First-principles data

Compound & Symmetry & System & Method & Remark & Result \\
\hline
orthorhombic Ca$_{2}$SnSe$_{4}$ & Pbam, No. 55 & (010) surface, 5.8 Å film & DFT-HSE06 & - & computed band gap E$_{g}$ 1.77 eV \\
rhombohedral Pt$_{3}$Ag$_{3}$Te$_{8}$ & R-3m, No. 166 & neutral Te$_\text{Ag}$ (6-fold site), 28-atom cell, from the pure elements & DFT-r2SCAN & doubtful & formation energy E$_{f}$ 0.53 eV \\